Computed values

rev-vdW-DF2 gives the reaction SiH3OC(CF3)(CHC(CF3)(O))* → hfac* + SiH3* on Ir(211) (hfac: hexafluoroacetylacetonate) (remark: this method missed its lab check; it probably has a faster way to split; only an estimate, as no saddle converged; a reactant or product has no intact minimum; further bonds break past the saddle) an ETS − EIS, with the adsorbed reactant as initial state of 0.26 eV and a saddle-point energy with respect to the gaseous reactant of -2.40 eV.
RPBE//rev-vdW-DF2 gives the decomposition of adsorbed MoO(NH₂) to adsorbed MoO and NH₂ over the Mo/N-terminated (001) surface of β-Mo₂N an ETS − EIS, with the adsorbed reactant as initial state of 1.35 eV.
RPBE//rev-vdW-DF2 predicts that Ta(NH₃)I₃(ads) → Ta(NH₂)I₃(ads) + H(ads) on ε-TaN(10-11) (N termination) (remark: further bonds break past the saddle) has an ETS − EIS, with the adsorbed reactant as initial state of 0.69 eV.
RPBE//rev-vdW-DF2 predicts that the reaction CH3C(CH2)N* → CH3C(CH)N* + H* on Mo(110) has an ETS − EIS, with the adsorbed reactant as initial state of 0.47 eV.
r²SCAN+rVV10//rev-vdW-DF2 gives the reaction Ru(tmm)(CO)3* → Ru(CH2C(CH)CH2)(CO)3* + H* on Ru(10-11) (tmm: trimethylenemethane) (remark: the same calculation in rev-vdW-DF2 missed its lab check) an ETS − EIS, with the adsorbed reactant as initial state of 0.57 eV and a saddle-point energy with respect to the gaseous reactant of -4.40 eV.
optB88-vdW//rev-vdW-DF2 gives Ti(CH₃)Cl₃* → TiCl₃* + CH₃* on N/Ti-terminated TiN(100) (remark: the same calculation in rev-vdW-DF2 missed its lab check) an ETS − EIS, with the adsorbed reactant as initial state of 1.50 eV and a saddle-point energy with respect to the gaseous reactant of -2.09 eV.
r²SCAN+rVV10//rev-vdW-DF2 predicts that SiFI* → SiI* + F* on the Si-terminated C54-TiSi₂(111) surface (remark: the same calculation in rev-vdW-DF2 missed its lab check) has an ETS − EIS, with the adsorbed reactant as initial state of 0.91 eV.
optB88-vdW//rev-vdW-DF2 gives CH₂CH* dissociation into CH₂* and CH* on Rh(211) (remark: the same calculation in rev-vdW-DF2 missed its lab check) an ETS − EIS, with the adsorbed reactant as initial state of 1.10 eV.
RPBE//rev-vdW-DF2 predicts that the reaction cyclo[CH(CH2CH3)CH2CH2CH2CH2]* → cyclo[C(CH2CH3)CH2CH2CH2CH2]* + H* on Ni-terminated δ-Ni2Si(100) (axes b < a < c) (remark: the reactant is unbound in this method, so this means little) has an ETS − EIS, with the adsorbed reactant as initial state of 1.25 eV.
r²SCAN+rVV10//rev-vdW-DF2 predicts that the reaction cyclo[CH(SiCl2)CHCHCHCH]* → cyclo[CH(SiCl)CHCHCHCH]* + Cl* on Si-terminated ZrSi2(021) (axes c < a < b) (remark: the same calculation in rev-vdW-DF2 missed its lab check) has an ETS − EIS, with the adsorbed reactant as initial state of 0.99 eV.
RPBE//rev-vdW-DF2 gives Al(acac)Cl₂* → Al(acac)Cl* + Cl* on the Al/Co-terminated CoAl(110) surface (acac: acetylacetonate) (remark: the saddle has no imaginary mode on a rigid slab; the reactant is unbound in this method, so this means little) an ETS − EIS, with the adsorbed reactant as initial state of 0.35 eV.
RPBE//rev-vdW-DF2 predicts that the reaction CH3NH* → CH3N* + H* on Al-terminated Al3Ti(110) has an ETS − EIS, with the adsorbed reactant as initial state of 1.08 eV.
RPBE//rev-vdW-DF2 predicts that the reaction AlH2(dmap)* → AlH(dmap)* + H* on Al-terminated θ-CuAl2(001) (dmap: 1-dimethylamino-2-propoxide) has an ETS − EIS, with the adsorbed reactant as initial state of 0.67 eV and a saddle-point energy with respect to the gaseous reactant of -0.49 eV.
RPBE//rev-vdW-DF2 predicts that the reaction CH* → C* + H* on Si-terminated IrSi(011) (axes b < a < c) (remark: the surface itself rearranges) has an ETS − EIS, with the adsorbed reactant as initial state of 1.49 eV.
RPBE//rev-vdW-DF2 predicts that Si₃H₈* dissociation to SiH₃SiHSiH₃* and H* on NiSi(010) with mixed Ni/Si termination (indexed with b < a < c) (remark: an adsorbate has partly split; further bonds break past the saddle) has an ETS − EIS, with the adsorbed reactant as initial state of 0.16 eV.
rev-vdW-DF2 gives chlorine transfer from adsorbed Si₂Cl₆ to the Si-terminated TiSi(210) surface (b < c < a setting) to form adsorbed SiCl₂SiCl₃ (remark: this method missed its lab check; DFT didn't follow the whole path; the saddle is mainly another motion than the bond's breaking) an ETS − EIS, with the adsorbed reactant as initial state of 0.07 eV and a saddle-point energy with respect to the gaseous reactant of -0.92 eV.